First-principles data

ZrV<sub>3</sub>C<sub>4</sub> [Pm-3m]; PBEsol+DMFT; largest long-lived d-shell local moment in the paramagnetic state: 0.146 Bohr magnetons; maximum equal-time d-shell moment: 1.738 Bohr magnetons; quasiparticle mass renormalization: 1.187
NaLiBe<sub>2</sub>As<sub>2</sub> [P-3m1]; GGA-PBEsol (remark: without LO-TO splitting); top zone-centre optical mode: 598 cm^-1